First-principles data

hydroxylated α-quartz SiO₂(0001) surface with a geminal silanol density of 9.7 OH/nm², etch step (*O)2Si(OH)2 + HCl(g) + H2O(g) → (*O)2SiCl(OH) + H2O(g) + H2O(g) (HCl replacing OH, with H2O as the proton's relay), 1.44 nm² supercell by r2SCAN+rVV10 (remark: this method missed its lab check on barriers; a higher saddle may lie on the way; the saddle covers only a later part of the step) -> E(TS) − E(adsorbed state) 1.19 eV, relative energy of the transition state, with the separated reactants as zero 0.20 eV, maximum energy climb along the path through desorption, from any state to a later one 1.47 eV
Ge(111), with one Br on each top Ge atom, etch step (*Ge)3GeBr + NH3(g) → (*Ge)3Ge(NH2) + HBr(g) (NH3 replacing Br), 1.25 nm² cell by HSE06-D3(BJ)//r2SCAN+rVV10 (remark: r2SCAN+rVV10 missed its lab check on barriers; a higher saddle may lie on the way; other bonds change too) -> E(TS) − E(adsorbed state) 1.01 eV, relative energy of the transition state, with the separated reactants as zero 0.86 eV, transition-state energy relative to the adsorbed products 0.36 eV, maximum energy climb along the path through desorption, from any state to a later one 1.04 eV
H-Si(100) surface (2×1, 1 H on each dimer atom), etch step Br2(g) → Br (held as an anion, near the surface but with no covalent bond to it) + Br (on a further Si and a further Si), with the surface's Si-Si parted (the first reaction of Br2 near the Si-Si back bond of (*Si)2(*SiH)SiBr), cell area 1.18 nm² by rev-vdW-DF2//r2SCAN+rVV10 (remark: r2SCAN+rVV10 missed its lab check on barriers; another bond may react more easily) -> E_act (adsorbed reactants → TS) 0.28 eV, transition-state energy minus the sum of the isolated reactant energies -0.14 eV, reverse barrier -0.02 eV, overall E_a (max. rise from any state to a later state) 0.30 eV
β-Si₃N₄(0001) terminated with 6.0 NH₂ and 6.0 NH groups per nm², reaction N-H* + VOCl3 → N-VOCl2* + HCl (first ligand exchange), 1.50 nm² supercell by r2SCAN+rVV10 (remark: this method missed its lab check on barriers) -> barrier height referenced to the adsorbed state 0.48 eV, ΔE‡ measured from the infinitely separated reactants -0.55 eV, energy barrier of the reverse surface reaction, from adsorbed products 0.37 eV, overall barrier height, largest energy difference between any state and a later, higher one, counting desorption 0.66 eV